MgTi2Co3 intermetallic (P4/mmm, tetragonal)
functional: DFT (r2SCAN)
mean Bader basin volume (Mg): 5.6 Å³
mean Bader basin volume (Ti): 9.6 Å³
mean Bader basin volume (Co): 18.7 Å³

RbNa2AgBr4 (Cmcm)
functional: r2SCAN+rVV10
mean Bader basin volume (Rb): 28.2 Å³
mean Bader basin volume (Na): 9.9 Å³
mean Bader basin volume (Ag): 22.6 Å³
mean Bader basin volume (Br): 41.4 Å³

strontium cadmium cobalt fluoride SrCd2CoF8 (P2/m, monoclinic)
functional: r2SCAN+U
mean Bader basin volume (Sr): 15.4 Å³
mean Bader basin volume (Cd): 13.8 Å³
mean Bader basin volume (Co): 9.9 Å³
mean Bader basin volume (F): 13.0 Å³

potassium platinum oxide K3Pt2O4 (Cmcm, orthorhombic)
functional: DFT (r2SCAN)
mean Bader basin volume (K): 19.7 Å³
mean Bader basin volume (Pt): 22.5 Å³
mean Bader basin volume (O): 14.3 Å³

bismuth scandium niobium oxide BiScNbO6 (P4_2nm, tetragonal)
functional: DFT (r2SCAN)
mean Bader basin volume (Bi): 15.1 Å³
mean Bader basin volume (Sc): 8.5 Å³
mean Bader basin volume (Nb): 9.1 Å³
mean Bader basin volume (O): 13.9 Å³

C17H18O2 (P2_1, monoclinic)
functional: r2SCAN+rVV10
mean Bader basin volume (C): 9.4 Å³
mean Bader basin volume (H): 6.8 Å³
mean Bader basin volume (O): 19.5 Å³

barium iridium arsenide BaIrAs2 (Cmcm, orthorhombic)
functional: DFT (r2SCAN)
mean Bader basin volume (Ba): 25.0 Å³
mean Bader basin volume (Ir): 21.6 Å³
mean Bader basin volume (As): 22.6 Å³

Cs3LiMg2Br8 (P-3m1)
functional: r2SCAN+rVV10
mean Bader basin volume (Cs): 39.9 Å³
mean Bader basin volume (Li): 4.0 Å³
mean Bader basin volume (Mg): 6.3 Å³
mean Bader basin volume (Br): 44.6 Å³